DFT results

PBEsol on r2SCAN geometries run on cubic BN (No. 216), struck N lattice atom, bonded to 4 B, 184-atom cell at 0 K, kicked about 3° off [100], 52° from pointing at a bonded neighbour, on a line that passes 0.2 Å from the N atom 3.6 Å ahead, one trajectory after a recoil of 29.7 eV (remark: not checked against measurements) finished: energy stored in the relaxed damage = 14.84 eV
RPBE//rev-vdW-DF2 run on CH3O on Mo(321) with 6.3 preadsorbed Br atoms per nm², 1.11 nm² cell (remark: the same calculation in rev-vdW-DF2 missed its lab check on clean surfaces) finished: formation energy (against CH4(g), H2O(g) and H2(g)) = 0.59 eV, change in adsorption energy from the clean surface (positive if weaker) = 0.76 eV
r2SCAN+rVV10//rev-vdW-DF2 run on bond cleavage in Si2H6* giving SiH3SiH2* + H* on Si-terminated C54-TiSi2(111) after preadsorption of 5.9 I atoms nm⁻², 1.36 nm² cell (remark: not checked against measurements; the surface itself rearranges; the layer rearranges into a higher form than its reference, and a lower one may exist; the layer has a lower arrangement that the search missed) finished: reaction energy (each species adsorbed separately) = -0.18 eV
DFT (PBEsol) run on single Ru atom adsorbed at an A-type, square-microfaceted step of Os(0001) (remark: the same calculation in r2SCAN+rVV10 missed its lab check on metal adatoms) finished: adsorption energy at the step's foot, from the free atom (negative if bound) = -7.926 eV
HSE06 hybrid DFT run on hexagonal La2O3 (No. 164), germanium on the lanthanum site, net spin 1 μB at charge 0 and 0 μB at charge -1, in a metastable form at charge -1 (remark: one charge is never the lowest (negative U)) finished: transition level above valence band (0/-1) = 2.84 eV, transition level below conduction band (0/-1) = 2.40 eV
HSE06 hybrid DFT run on monoclinic ZrO2, complex of nitrogen on the oxygen site and carbon on the oxygen site, charge 0, spin 1/2, on the O site with 4 Zr at a mean 2.21 Å and the O site with 3 Zr at a mean 2.09 Å, about C1 symmetry, nucleus: Zr with 6 O at 2.08 to 2.21 Å and 1 C at 2.46 Å, 3.04 Å from the atom with the most spin (remark: this charge is never the stable one) finished: quadrupole coupling eQVzz/h of ⁹¹Zr = -25.4 MHz, field-gradient asymmetry η = 0.40, net spin on the atom (in its Voronoi cell) = 0.073 electrons, net s spin on the atom (in its PAW sphere) = 0.013 electrons, net p spin on the atom (in its PAW sphere) = 0.005 electrons, net d spin on the atom (in its PAW sphere) = 0.038 electrons
HSE06 on r2SCAN geometries run on amorphous ternary oxide containing indium and gallium in a mole ratio of 1 to 1, O atom (bonded to 2 Ga; to 1 In and 2 Ga without the defect; 1.87 Å from the defect) at an O vacancy with one H 4.3 Å away (charge -1; as H on metal; the missing O was bonded to 1 In and 2 Ga; the metals nearest to the vacant site are Ga at 1.6 Å, Ga at 1.7 Å, In at 1.8 Å, Ga at 2.7 Å and Ga at 4.2 Å) (remark: such values missed their lab check; a learned potential made the glass; metals trap two of the electrons, and in HSE06 such forms are almost never as stable as charge +1) finished: quadrupole coupling C_Q of ¹⁷O = -5.06 MHz
harmonic transition-state theory on optB88-vdW//rev-vdW-DF2 run on SiH3N(CH3)2(ads) → SiH2N(CH3)2(ads) + H(ads) on MoSi2(112) (tetragonal, Si termination, Mo precoverage 19.4 nm⁻²), 1.24 nm² cell (remark: the same calculation in rev-vdW-DF2 missed its lab check on clean surfaces' barriers; the surface itself rearranges; the layer rearranges into a lower form than its reference; the barrier may be far too high, as the top wasn't joined to the reactant; no saddle, as the path falls straight to the products; may be too fast, as any rise to the separated fragments isn't counted; further bonds break past the saddle) finished: log10 of the reaction probability per collision from the gas (300 °C) = 0.0
r2SCAN+rVV10 run on a CuInP2S6-type monolayer of AgAlP2Se6, relaxed from a polar start, dipole pointing up (remark: this method missed its lab check; it has no polar well) finished: height of the mobile cation above the layer's middle = 0.002 Å
HISS + transition-state theory with r2SCAN prefactors run on H interstitial in an amorphous In-W mixed oxide (In:W = 5:1 by moles of metal), 165-atom sample no. 5 (remark: a learned potential made the glass; the activation energy is too high, to judge by measurements on In-Ga-Zn oxides) finished: activation energy of the defect's diffusivity (charge +1, 100 to 400 °C) = 1.09 eV, log10 of the diffusivity's Arrhenius prefactor in cm²/s (charge +1, 100 to 400 °C) = -1.3
DFT-LDA run on HfO2:(Y,Nb) in the polar Pca2₁ phase, on 6.25% and 6.25% of cation sites respectively, (001) film at 0% biaxial strain, one quasi-random Hf28Y2Nb2O64 cell, uniform polarization reversal with the polar and spacer layers swapping roles (remark: the same calculation in r2SCAN+rVV10 missed its lab check; real films switch at far lower fields) finished: intrinsic coercive field from the path's steepest slope (forward) = 14.7 MV/cm, intrinsic coercive field from the path's steepest slope (backward) = 15.0 MV/cm
harmonic transition-state theory on rev-vdW-DF2 run on conversion of surface-bound HCHO to surface-bound HCO and one H adatom on Ru(0001) with acac preadsorbed at an areal density of 2.5 nm⁻², 1.59 nm² cell, acac: acetylacetonate (remark: this method missed its lab check on clean surfaces' barriers; any barrier to entering the layer is left out) finished: log10 of the reaction probability per collision from the gas (300 °C, if the layer doesn't block it) = 0.0